{"compound": "clean GaN(000-1) 2x2, Ga adatom model", "system": "reaction N2H4(g) → NH2* + NH2* (dissociative adsorption; NH2 goes to the N rest atom and NH2 to the Ga adatom) at an adatom and the nearest rest atom (bare Ga and bare N), periodic surface cell, 1.05 nm²", "method": "transition-state theory on r²SCAN+rVV10", "remark": "this method missed its lab check on barriers", "log10 of the rate of crossing the barrier in s⁻¹ (from the gas at 1 Torr, per free site, 700 °C)": 4.3, "log10 of the rate of crossing the barrier in s⁻¹ (from the gas at 1 Torr, per free site, 900 °C)": 4.0, "log10 of the rate of crossing the barrier in s⁻¹ (from the gas at 1 Torr, per free site, 1100 °C)": 3.7, "log10 of the rate constant of crossing the barrier in s⁻¹ (from the adsorbed state, 700 °C)": 6.4, "log10 of the rate constant of crossing the barrier in s⁻¹ (from the adsorbed state, 900 °C)": 7.5, "log10 of the rate constant of crossing the barrier in s⁻¹ (from the adsorbed state, 1100 °C)": 8.3}
{"compound": "reaction HCHO* → CH2* + O* on Si-terminated ZrSi2(021) (axes c < a < b)", "method": "RPBE//rev-vdW-DF2", "remark": "not checked against measurements", "reaction energy (each species adsorbed separately) [eV]": -1.29}
{"compound": "In-Ga-Zn oxide (amorphous, 1:2:1 metal atomic ratio)", "system": "O atom (neighbours Ga at 1.84 Å (which has 4 O), Ga at 1.92 Å (4 O), Zn at 2.03 Å (4 O); 2.14 Å from the defect) at an O vacancy (charge 0; the missing O was bonded to 1 In, 2 Ga and 1 Zn; nearest metals Ga at 1.6 Å, In at 1.7 Å, Ga at 2.1 Å, Zn at 2.5 Å and Zn at 3.6 Å)", "method": "r²SCAN with a full core hole", "remark": "such values missed their lab check; a learned potential made the glass", "shift of the onset of the O K-edge absorption (relative to the same atom without the defect) [eV]": -0.23, "shift of the centroid of the O K-edge absorption (relative to the same atom without the defect) [eV]": -0.24}
{"compound": "Al(001)/wz-AlN(0001)/Al(001) heterostructure under short-circuit conditions", "system": "8 cation planes in the film, lattice mismatch taken up by straining the fcc aluminum, sharp-interface monodomain model", "method": "PBEsol on r²SCAN+rVV10 geometries", "remark": "not checked against measurements; an electrode reconstructed", "out-of-plane electric field in the film (negative if it opposes the polarization) [MV/cm]": 0.1}
{"compound": "aqueous conversion of [Au(C3H3O4)(OH)(H2O)2]⁺ (square planar, singlet, ligand bound by 1 carboxyl O, protonated at carboxyl O) to [Au(C3H2O4)(H2O)2]⁺ (square planar, singlet, ligand bound by 2 carboxyl O)", "system": "balanced by liquid water; ligand, in any protonation state: malonate", "method": "r²SCAN-D4/SMD//B3LYP-D4 with no outer waters", "remark": "not checked against measurements", "standard Gibbs energy change at 25 °C [kJ/mol]": -7.8}
{"compound": "elementary step BH2Br* + * → BH2* + Br* on W(110)", "method": "RPBE//rev-vdW-DF2", "remark": "not checked against measurements", "reaction energy (each species adsorbed separately) [eV]": -0.87}
{"compound": "monoclinic hafnia", "system": "H–C complex (H_{i}–C_{O}), at the O site with 3 Hf neighbors (average distance 2.08 Å), spin moment 0 μB in the +3 charge state and 1 μB in the +2 charge state, with the +2 charge state in a metastable structure", "method": "HISS", "remark": "it has rearranged away from the named sites; one charge is never the lowest (negative U); such values missed their lab check", "vertical emission energy if radiative (electron capture at charge +3) [eV]": 0.20, "vertical photoionization energy (electron release from charge +2) [eV]": 2.62}
{"compound": "O at the Mo(110)/Ru(0001) coincidence interface", "system": "one impurity atom per 1.05 nm², near-coincidence match of 15:16 surface cells, in-plane rotation 24.7°, misfit accommodated by straining the ruthenium 3% and 0.9%", "method": "DFT (r2SCAN)", "remark": "not checked against measurements; an idealized interface, with no sites tried inside the Ru", "free-surface segregation energy from an interstitial site in bulk Mo (negative if bound) (solute on the Mo fracture surface) [eV]": -4.14}
{"compound": "InGaZnO4 in a low-density amorphous state at 5.53 g/cm³", "system": "O atom (bonded to 1 In, 1 Ga and 2 Zn; 3.06 Å from the defect) at an O vacancy (charge 0; the missing O was bonded to 2 In and 1 Ga; nearest metals In at 1.9 Å, In at 2.0 Å, Ga at 2.9 Å, Zn at 3.9 Å and Zn at 4.0 Å)", "method": "DFT (r2SCAN)", "remark": "such values missed their lab check; a learned potential made the glass", "quadrupole coupling C_Q of ¹⁷O [MHz]": 1.61, "field-gradient asymmetry η": 0.83}
{"compound": "pair of neutral Al and Cd atoms in vacuum", "system": "lowest-lying state found, measured from the free-atom dissociation limit", "method": "scalar-relativistic Hartree-Fock", "remark": "not checked against measurements", "interaction energy (0.5 Å apart) [eV]": 1184.3, "interaction energy (0.6 Å apart) [eV]": 680.7, "interaction energy (0.7 Å apart) [eV]": 419.7, "interaction energy (0.8 Å apart) [eV]": 270.5, "interaction energy (0.9 Å apart) [eV]": 170.9, "interaction energy (1 Å apart) [eV]": 106.9}
{"compound": "WF6 adsorbed on bare Pt(111)", "system": "coverage 0.94 per nm², intact", "method": "r²SCAN+rVV10", "remark": "the program warned about an electronic state", "net Bader charge on the adsorbate [e]": -0.11, "work function change on adsorption [eV]": -0.04}
{"compound": "amorphous Al2O3 surface bearing 7.2 OH groups per nm²", "system": "FC6H4NH2 adsorbed, simulation cell cross-section 1.11 nm²", "method": "transition-state theory on r²SCAN+rVV10", "remark": "not checked against measurements; one patch of a glass that a learned potential made; the slab has a lower form", "Arrhenius activation energy of molecular desorption (250 °C) [eV]": 1.31, "log10 of the prefactor of molecular desorption in s⁻¹ (250 °C)": 18.4, "log10 of the rate constant of molecular desorption in s⁻¹ (150 °C)": 2.8, "log10 of the rate constant of molecular desorption in s⁻¹ (250 °C)": 5.8, "log10 of the rate constant of molecular desorption in s⁻¹ (350 °C)": 7.8, "log10 of the rate constant of molecular desorption in s⁻¹ (450 °C)": 9.2}
{"compound": "gas-phase dissociative electron attachment e⁻ + MoCl3(OiPr) → MoCl2(OiPr)⁻ + Cl", "method": "ωB97M-V//ωB97X-D3(BJ)", "remark": "not checked against measurements", "thermochemical threshold energy at 0 K [eV]": 1.62}
{"compound": "the reaction Mo(NH2)Cl* → Mo(NH2)* + Cl* on Mo/N-terminated β-Mo2N(001)", "method": "harmonic transition-state theory on r²SCAN+rVV10//rev-vdW-DF2", "remark": "the same calculation in rev-vdW-DF2 missed its lab check on barriers", "log10 of the backward rate constant in s⁻¹ (300 °C, per site at unit coverages)": 12.3}
{"compound": "α-germanium", "system": "diffusion of interstitial H, path: the lowest for long-range travel, charge -1", "method": "hybrid DFT (HSE06)", "remark": "the same calculation in r2SCAN missed its lab check", "lowest principal value of the saddle's elastic dipole less the ground state's orientation average (positive if it expands the crystal) [eV]": -3.8, "middle principal value of the saddle's elastic dipole less the ground state's orientation average (positive if it expands the crystal) [eV]": 1.9, "highest principal value of the saddle's elastic dipole less the ground state's orientation average (positive if it expands the crystal) [eV]": 1.9}
{"compound": "gas-phase formation of Zn(CH3)Cl and CH4 from Zn(CH3)2 and HCl by protonolysis", "method": "r²SCAN-D4//ωB97X-D3(BJ)", "reaction enthalpy at 298 K [kJ/mol]": -160.7}
{"compound": "the aqueous cleavage of the Ge-Ge bond of Ge(OH)2-Ge on an edge of a ten-atom cage cut from germanium and capped with H, as on a (100) face (a cluster model of germanium) by HF", "system": "3 further explicit waters, etchant at 1 mol/L, associative path", "method": "ωB97M-V/SMD//B3LYP-D4", "remark": "this method missed its lab check; ωB97M-V's barriers for Ge and SiGe are far above those from measured etch rates", "Gibbs energy barrier at 25 °C (largest rise from the reactants or any minimum reached first) [kJ/mol]": 122.1, "log10 of the Eyring rate per bond in s⁻¹ (25 °C, 1 mol/L of etchant)": -8.6, "log10 of the second-order Eyring rate constant per bond in L mol⁻¹ s⁻¹ (25 °C, dilute limit)": -8.6}
{"compound": "Si3N4(0001) (β phase, NH2: 6.0 nm⁻², NH: 6.0 nm⁻²)", "system": "N atom (in C2H11AlHfN3; bonded to H, Al and Hf; donating an H bond to N) of the adsorbed product of the step Hf-N-H* + AlMe3 → Hf-N-AlMe2* + CH4 (earlier: HfCl4 binds at N-H and loses Cl as HCl, then NH3 replaces the grafted group's Cl with NH2, releasing HCl (three times)), adsorbate coverage of 0.67 per nm²", "method": "r²SCAN on r²SCAN+rVV10 geometries", "remark": "the product may have lower forms", "Bader charge of N (ground state) [e]": -1.74, "Bader charge of N (with the core hole, counting its charge) [e]": -1.43, "adsorbate's gain of Bader electrons with the core hole (which overstates the charge transfer)": 0.22}
{"compound": "a-SiO2 surface, OH coverage 4.1 nm⁻²", "system": "etch step (*O)3Si(OH) + HF(g) → (*O)3SiF + H2O(g) (HF replacing OH, with a neighbouring group of the surface as the proton's relay), initial Si site coordination: 4 O at 1.59/1.61/1.64/1.65 Å, A_cell = 1.45 nm²", "method": "ωB97M-V//r²SCAN+rVV10", "remark": "r2SCAN+rVV10 missed its lab check on barriers; one patch of a glass that a learned potential made; one site of one small amorphous model; the surface is metastable, as it has a lower form", "activation barrier (from the adsorbed state) [eV]": 0.77, "transition-state energy (relative to the separated reactants) [eV]": 0.07, "reverse barrier (from an intermediate) [eV]": 0.54}
{"compound": "amorphous In-Ga-Zn oxide (In:Ga:Zn = 1:3:6)", "system": "Zn atom (bonded to 4 O; 3.45 Å from the defect) at an O vacancy holding one H (charge -1; as H on metal; the missing O was bonded to 1 Ga and 3 Zn; nearest metals Ga at 1.8 Å, Zn at 1.9 Å, Zn at 2.2 Å, Zn at 2.6 Å and Zn at 3.3 Å)", "method": "HSE06 on r²SCAN geometries", "remark": "such values missed their lab check; a learned potential made the glass; metals trap two of the electrons, and in HSE06 such forms are almost never as stable as charge +1", "quadrupole coupling C_Q of ⁶⁷Zn [MHz]": 48.2}
{"compound": "Al–Sb bond scission in Al(OH)2(H2O)-SbH2, a molecular model of AlSb, via acidic hydrolysis with H3O⁺ in water", "system": "3 additional explicit water molecules, 1 M etchant, hydrolysis", "method": "r²SCAN-D4/SMD//B3LYP-D4", "remark": "this method missed its lab check; the metal has fewer neighbors than in many solids, so may react far more easily than its film; the metal may hold too few waters; ωB97M-V's barriers on metals are below measured ones", "Gibbs energy barrier at 25 °C (largest rise from the reactants or any minimum reached first) [kJ/mol]": 37.3, "log10 of the Eyring rate per bond in s⁻¹ (25 °C, 1 mol/L of etchant)": 6.3}
{"compound": "InAl7N8", "space_group": "Cm", "system": "Fe on Al's site, an ordered alloy, on the 2a site with 4 N neighbours at a mean 1.91 Å", "method": "r²SCAN with HSE06 band edges", "remark": "less sure for a partly filled d or f shell; a charge may not be stable; the host's gap may be too narrow; this method missed its lab check", "transition level above valence band (+2/+1) [eV]": 0.10, "transition level below conduction band (+2/+1) [eV]": 4.43}
{"compound": "the gas-phase dissociative electron attachment e⁻ + AlH2(AsH3) → AlH(AsH3)⁻ (rearranged) + H", "method": "r²SCAN-D4//ωB97X-D3(BJ)", "remark": "not checked against measurements", "thermochemical threshold energy at 0 K [eV]": 0.11}
{"compound": "cubic Zr3Al", "space_group": "Pm-3m, No. 221", "system": "Zr-on-Al antisite defect (ZrAl)", "method": "RPBE + dilute-defect thermodynamics", "remark": "not checked against measurements", "effective (Arrhenius) formation energy at 300 °C (stoichiometric crystal) [eV]": 0.79, "effective (Arrhenius) formation energy at 300 °C (0.2 at.% excess Al) [eV]": 1.58, "effective (Arrhenius) formation energy at 300 °C (0.2 at.% excess Zr) [eV]": 0.00}
{"compound": "Al-terminated NiAl(100) slab with Cl substituted at one Al site 2.9 Å below the surface", "method": "BEEF-vdW on rescaled rev-vdW-DF2 geometries", "remark": "the same calculation in rev-vdW-DF2 missed its lab check on pure metals; run without spin, though it may be magnetic", "segregation energy (from the like site 5.7 Å deep, negative if this site is favored) [eV]": -0.44}
{"compound": "cubic Cd3In", "space_group": "Pm-3m, No. 221", "system": "structure optimized with r2SCAN", "method": "DFT (r2SCAN)", "remark": "the lattice has imaginary phonons at 295 K in one or more functionals", "product ρλ of resistivity and mean free path (constant mean free path) [×10⁻¹⁶ Ω m²]": 8.59}
{"compound": "reactant complex of the gas-phase reaction HfCpCl3 + Si(OSiH3)3 → HfCpCl2 + SiCl(OSiH3)3", "system": "doublet; second reactant: a molecular model of an E′ centre, which is a threefold Si with an unpaired electron; surface modeled: silica", "method": "ωB97X-D3(BJ)", "entropy at 298 K and 1 bar relative to the separated reactants [J/(mol K)]": -237.3, "Hf-Si distance (additional bond between the two reactants) [Å]": 2.94, "Hf-Si Mayer bond order (additional bond between the two reactants)": 0.40, "total Hirshfeld charge on the first reactant's atoms [e]": 0.05, "net spin population on the first reactant's atoms": 0.45}
{"compound": "gaseous [In(nPr)3]2", "method": "PBE0-D3(BJ)", "shortest In-C distance (centre to ligand) [Å]": 2.180, "longest In-C distance (centre to ligand) [Å]": 2.238, "intrinsic atomic orbital charge on the central In [e]": 0.84, "Bader charge on the central In [e]": 1.20, "distance between the two central atoms [Å]": 3.186}
{"compound": "polar o-HfO2 with 12.5% of the cations replaced by Gd and 3.12% of the O sites left vacant as compensation", "system": "(111) film, +2% biaxial strain, Hf28Gd4O62 SQS cell, single domain, axis 1 = long axis, axis 3 ∥ P (fluorite reference)", "method": "DFT-PBEsol", "remark": "not checked against measurements; functionals disagree widely", "piezoelectric constant e33 [C/m²]": -0.86}
{"compound": "Si(100)(2×1)-Cl, one Cl atop each dimer atom", "system": "etch step (*Si)2(*SiCl)SiCl + HCl(g) → (*Si)2SiCl2 + *SiHCl (HCl breaking the Si-Si dimer bond), 1.18 nm^2 surface supercell", "method": "r²SCAN+rVV10", "zero-point correction to the activation barrier (from the adsorbed state) [eV]": -0.04, "zero-point correction to the transition-state energy (relative to the separated reactants) [eV]": -0.02, "zero-point correction to the adsorption energy before reaction [eV]": 0.02, "zero-point correction to the reaction energy (from the separated reactants to the product) [eV]": 0.07}
{"compound": "pristine CoSi2(111) terminated by a complete Si–Co–Si triple layer", "system": "N atom (in C6H18N3Si; bonded to 2 C and Si) of reacted SiH(NMe2)3 (split into C6H18N3Si (on Co and Si) and H (on Co)), adsorbate coverage of 0.91 per nm²", "method": "PBEsol ΔSCF on r²SCAN+rVV10 geometries", "remark": "not checked against measurements; other products may be lower; the hole is probably overscreened in this small cell", "core-level N 1s binding-energy shift (relative to N bonded to 2 C and Si in gaseous SiH(NMe2)3, after adding the adsorbate-free surface's work function) [eV]": 0.42}
{"compound": "a shorted capacitor of polar (Pca21) Hf0.5Zr0.5O2 (111) between Ti(0001) electrodes", "system": "6 cation planes thick, ordered alloy, hcp Ti strained to fit the film, abrupt single-domain model, polarization counted from cubic fluorite, planes counted from the interface that the polarization points away from", "method": "r²SCAN+rVV10", "remark": "not checked against measurements; the electrode is strained by up to 7.9%; an electrode reconstructed", "density of states at the Fermi level in cation plane 1 [per eV per cation]": 0.12, "density of states at the Fermi level in cation plane 2 [per eV per cation]": 0.0071, "density of states at the Fermi level in cation plane 3 [per eV per cation]": 0.00039, "density of states at the Fermi level in cation plane 4 [per eV per cation]": 0.00043, "density of states at the Fermi level in cation plane 5 [per eV per cation]": 0.0091, "density of states at the Fermi level in cation plane 6 [per eV per cation]": 0.16}